Simulation summary

* B2Co3Pd (Fmm2): DFT (PBEsol) net spin moment 0.5 μB per atom
* MnNi3Pt2 (Pmmm): r2SCAN meta-GGA net spin moment 1.1 μB per atom
* brownmillerite Sr2In2O5 (Ima2), +1.6% biaxial strain in the (100) plane: DFT (PBEsol) (remark: doubtful) orientationally averaged effective hole mass (harmonic average) 0.783 m_e
* Al7Nb2Ni2Ta (Cm), at 4 GPa: r2SCAN meta-GGA maximum first-shell Ta–neighbour separation r_max 2.850 Å, volume strain εV -2.569 %
* Al3GaInSb5 (Cm), -0.8% biaxial strain in the (001) plane: r2SCAN meta-GGA theoretical Eg 1.0 eV
* CrTa8 (I4/mmm): DFT (PBEsol) density of states N(E) averaged over approximately EF ± 0.2 eV 1.260 states/eV per atom, isotropic shear modulus μ (Hill approximation) 68.74 GPa, E_Hill 186.0 GPa, elastic modulus C11 306.0 GPa, elastic modulus C12 161.8 GPa, elastic modulus C13 163.3 GPa
* NbSn2TaY2 (P-4m2): HSE03 mean atomic volume 24 Å³/atom
* NbPt4Se8Te2 (P3m1): r²SCAN+D3(BJ) mean atomic volume 22 Å³/atom
* La2Pt4InCd3 (P-4m2): DFT (PBEsol) (remark: doubtful) density of states N(E) averaged over approximately EF ± 0.2 eV 0.547 states/eV per atom
* C2H4S2 (Pna21), +2.25% shear strain between [010] and [100]: HSE06+D3 (remark: doubtful: the cell may not be fully relaxed) theoretical Eg 3.2 eV
* Cu7Ir (P-6m2): DFT (PBEsol) mean atomic volume 13 Å³/atom
* SnV2 (I4/mmm): DFT (PBEsol) density of states N(E) averaged over approximately EF ± 0.2 eV 0.674 states/eV per atom, average band velocity magnitude at EF 3.270 10⁵ m/s
* CuPZr3 (Cmcm): BEEF-vdW heat of formation -0.6 eV/atom
* AuCl3 (gold(III) chloride) (P21/c), at 8 GPa: DD-r²SCANH theoretical Eg 1.9 eV
* AuNb2 (C2/m): r2SCAN meta-GGA θD^el 269.2 K
* As2S2Se (R-3m): rev-vdW-DF2 elastic modulus C13 20.02 GPa, elastic modulus C33 40.47 GPa, elastic modulus C44 22.36 GPa, Voigt-Reuss-Hill Poisson ratio ν_VRH 0.226
* CoKSe2 (C2/c): DFT (PBEsol) (remark: not the ground state) net spin moment 0.0 μB per atom
* BrCaHO (P63mc): MACE-MPA-0 (machine-learned potential) mean atomic volume 18 Å³/atom
* Ge2S3Te, two-dimensional (2D) nanosheet, +1.6% biaxial strain in its plane: r2SCAN meta-GGA density of states N(E) averaged over approximately EF ± 0.2 eV 0.200 states/eV per atom, average in-plane stress (tensile positive) 1.647 N/m
* ScSe2 (C2/m): HSE06 hybrid DFT theoretical direct gap Eg,dir 1.728 eV
* MnAl (manganese aluminum) (Pm-3m), +2.4% biaxial strain in the (001) plane, other dimensions held: HSE06 hybrid DFT density of states N(E) averaged over approximately EF ± 0.2 eV 0.317 states/eV per atom, near-EF spin polarization -55.63 %, maximum atom-resolved spin moment 3.987 Bohr magnetons; vs measured: unstrained MnAl (τ, P4/mmm): ordered moment = 1.94 μB (for Mn)
* C2Hf2SSeZr2 (P-6m2), P-6m2 order with 37% unlike pairs: DFT-LDA density of states N(E) averaged over approximately EF ± 0.4 eV 0.214 states/eV per atom
* AgSc4Zr (P4/mmm), +0.8% biaxial strain in the (001) plane: r²SCAN+SOC density of states N(E) averaged over approximately EF ± 0.2 eV 1.380 states/eV per atom
* PuTl3 (Pm-3m), +1.5% biaxial strain in the (111) plane: r2SCAN meta-GGA net spin moment 0.0 μB per atom